crystal	case	method	remark	result
Mo(PF3)6* → Mo(PF3)5* + PF3* on NH/Mo(110) (NH precoverage = 6.8 nm⁻²)	1.75 nm² cell	harmonic transition-state theory on rev-vdW-DF2	this method missed its lab check on clean surfaces' barriers; only an estimate, as no saddle converged; may be too fast, as any rise to the separated fragments isn't counted	log10 of the forward rate coefficient in s⁻¹ at 200 °C 2.0; log10 of the forward rate coefficient in s⁻¹ at 300 °C 3.9; log10 of the forward rate coefficient in s⁻¹ at 400 °C 5.2; log₁₀ of the reaction probability per gas-surface collision at 300 °C, without blocking by the layer -9.9
reaction Ni(iPr-amd)* → Ni(CH3CH(CH2)NC(CH3)NCH(CH3)CH3)* + H* on Ni/Si-terminated NiSi(010) (axes b < a < c)	iPr-amd: N,N'-diisopropylacetamidinate	harmonic transition-state theory on rev-vdW-DF2	this method missed its lab check on barriers; the barrier may be too low, as DFT didn't follow the whole path	log10 of the forward rate coefficient in s⁻¹ at 200 °C 0.1; log10 of the forward rate coefficient in s⁻¹ at 300 °C 2.1; log10 of the forward rate coefficient in s⁻¹ at 400 °C 3.6; log10 of the reverse rate coefficient in s⁻¹ per surface site at 300 °C, for unit coverages of the reacting species -2.7
loss of one O atom from adsorbed CH2CHCH(CH2)O to the Rh(100) surface, leaving CH2CHCHCH2* and O*	-	harmonic transition-state theory on r2SCAN+rVV10//rev-vdW-DF2	the same calculation in rev-vdW-DF2 missed its lab check on barriers	log10 of the forward rate coefficient in s⁻¹ at 200 °C 6.1; log10 of the forward rate coefficient in s⁻¹ at 300 °C 7.4; log10 of the forward rate coefficient in s⁻¹ at 400 °C 8.4; log10 of the reverse rate coefficient in s⁻¹ per surface site at 300 °C, for unit coverages of the reacting species -1.8
reaction Ru(dmbd)(CO)3* → Ru(dmbd)(CO)2* + CO* on Al-terminated RuAl(100) precovered with 1.9 CH3CH(CH2)CH3 per nm²	1.61 nm² cell, dmbd: 2,3-dimethylbutadiene	harmonic transition-state theory on RPBE//rev-vdW-DF2	the saddle has no imaginary mode on a rigid slab; may be too fast, as any rise to the separated fragments isn't counted; the reactant is unbound in this method, so this means little	log10 of the forward rate coefficient in s⁻¹ at 200 °C 5.2; log10 of the forward rate coefficient in s⁻¹ at 300 °C 6.5; log10 of the forward rate coefficient in s⁻¹ at 400 °C 7.4
the reaction BHN(C(CH3)(NCH3))(CH3)* → Me-amd* + BH* on Ru(10-11)	Me-amd: N,N'-dimethylacetamidinate	harmonic transition-state theory on RPBE//rev-vdW-DF2	-	log10 of the forward rate coefficient in s⁻¹ at 200 °C 6.4; log10 of the forward rate coefficient in s⁻¹ at 300 °C 7.8; log10 of the forward rate coefficient in s⁻¹ at 400 °C 8.8; log10 of the reverse rate coefficient in s⁻¹ per surface site at 300 °C, for unit coverages of the reacting species 6.2
HCHO* dissociation to HCO* + H* on Cl/Ir(111) with 7.8 Cl atoms/nm²	1.03 nm² cell	harmonic transition-state theory on optB88-vdW//rev-vdW-DF2	the same calculation in rev-vdW-DF2 missed its lab check on clean surfaces' barriers; the layer rearranges into a higher form than its reference, and a lower one may exist; an adsorbed state may be short-lived; the search may have missed a lower arrangement of the layer	log10 of the forward rate coefficient in s⁻¹ at 200 °C 9.5; log10 of the forward rate coefficient in s⁻¹ at 300 °C 10.0; log10 of the forward rate coefficient in s⁻¹ at 400 °C 10.4
reaction Al(Me-amd)(CH3)* → Al(Me-amd)* + CH3* on Al-terminated NiAl(100)	Me-amd: N,N'-dimethylacetamidinate	harmonic transition-state theory on RPBE//rev-vdW-DF2	the barrier may be too low, as DFT didn't follow the whole path	log10 of the forward rate coefficient in s⁻¹ at 200 °C -0.9; log10 of the forward rate coefficient in s⁻¹ at 300 °C 1.4; log10 of the forward rate coefficient in s⁻¹ at 400 °C 3.0; log10 of the reverse rate coefficient in s⁻¹ per surface site at 300 °C, for unit coverages of the reacting species 2.4
surface step Al(C2H5)Cl2* → AlCl2* + C2H5* on aluminum/copper-terminated θ-CuAl2(101)	-	harmonic transition-state theory on r2SCAN+rVV10//rev-vdW-DF2	the same calculation in rev-vdW-DF2 missed its lab check on barriers	log10 of the forward rate coefficient in s⁻¹ at 200 °C 4.2; log10 of the forward rate coefficient in s⁻¹ at 300 °C 5.7; log10 of the forward rate coefficient in s⁻¹ at 400 °C 6.7; log10 of the reverse rate coefficient in s⁻¹ per surface site at 300 °C, for unit coverages of the reacting species 6.6; log10 of the reactive sticking coefficient at 300 °C 0.0
dissociation of SiH3CH3* into SiH2CH3* and H* on the Si-terminated TaSi2(10-12) surface precovered with 11.8 Si atoms/nm²	1.53 nm² cell	harmonic transition-state theory on RPBE//rev-vdW-DF2	the reactant is unbound in this method, so this means little	log10 of the forward rate coefficient in s⁻¹ at 200 °C 7.0; log10 of the forward rate coefficient in s⁻¹ at 300 °C 7.9; log10 of the forward rate coefficient in s⁻¹ at 400 °C 8.5
the reaction Mo(PF3)6* → Mo(PF3)5* + PF3* on Si-terminated tetragonal MoSi2(112) precovered with 3.6 CH3 per nm²	1.65 nm² cell	harmonic transition-state theory on r2SCAN+rVV10//rev-vdW-DF2	the same calculation in rev-vdW-DF2 missed its lab check on clean surfaces' barriers; the barrier may be too high, as the path starts above the reactants' lowest state; only an estimate, as no saddle converged; may be too fast, as any rise to the separated fragments isn't counted	log10 of the forward rate coefficient in s⁻¹ at 200 °C -7.0; log10 of the forward rate coefficient in s⁻¹ at 300 °C -3.3; log10 of the forward rate coefficient in s⁻¹ at 400 °C -0.8; log₁₀ of the reaction probability per gas-surface collision at 300 °C, without blocking by the layer -15.6
loss of one H atom from adsorbed CH2CCH2O to the Co(0001) surface, leaving CHCCH2O* and H*	-	harmonic transition-state theory on rev-vdW-DF2	this method missed its lab check on barriers	log10 of the forward rate coefficient in s⁻¹ at 200 °C 11.4; log10 of the forward rate coefficient in s⁻¹ at 300 °C 11.7; log10 of the forward rate coefficient in s⁻¹ at 400 °C 11.8; log10 of the reverse rate coefficient in s⁻¹ per surface site at 300 °C, for unit coverages of the reacting species 5.4
dissociation of MoOCl3* into MoOCl2* and Cl* on the Si-terminated Mo3Si(110) surface precovered with 17.7 Si atoms/nm²	1.35 nm² cell	harmonic transition-state theory on r2SCAN+rVV10//rev-vdW-DF2	the same calculation in rev-vdW-DF2 missed its lab check on clean surfaces' barriers; the surface itself rearranges; an adsorbed state may be short-lived; the layer rearranges into a higher form than its reference, and a lower one may exist; the search may have missed a lower arrangement of the layer; only an estimate, as no saddle converged	log10 of the forward rate coefficient in s⁻¹ at 200 °C 13.0; log10 of the forward rate coefficient in s⁻¹ at 300 °C 13.0; log10 of the forward rate coefficient in s⁻¹ at 400 °C 12.9
the reaction Si2Cl6* → 2 SiCl3* on Si-terminated CoSi2(111) precovered with 3.4 acac per nm²	1.49 nm² cell, acac: acetylacetonate	harmonic transition-state theory on r2SCAN+rVV10//rev-vdW-DF2	the same calculation in rev-vdW-DF2 missed its lab check on clean surfaces' barriers; the surface itself rearranges; the layer rearranges into a lower form than its reference; the layer has a lower arrangement that the search missed; counts from the reactant's rearranged layer; the top may be too high, as its layer is in a higher form than the reactant's; the barrier may be too low, as DFT didn't follow the whole path; may be too fast, as any rise to the separated fragments isn't counted	log10 of the forward rate coefficient in s⁻¹ at 200 °C -13.8; log10 of the forward rate coefficient in s⁻¹ at 300 °C -8.9; log10 of the forward rate coefficient in s⁻¹ at 400 °C -5.5
step AlH3F* + ZrF3* → ZrHF3* + AlH2F* on ZrAl3(110) (D0_23 structure, Al-terminated)	-	harmonic transition-state theory on rev-vdW-DF2	this method missed its lab check on barriers	log10 of the site-normalized forward rate constant in s⁻¹ at unit coverages, 200 °C 10.8; log10 of the site-normalized forward rate constant in s⁻¹ at unit coverages, 300 °C 11.3; log10 of the site-normalized forward rate constant in s⁻¹ at unit coverages, 400 °C 11.6; log10 of the reverse rate coefficient in s⁻¹ per surface site at 300 °C, for unit coverages of the reacting species 4.7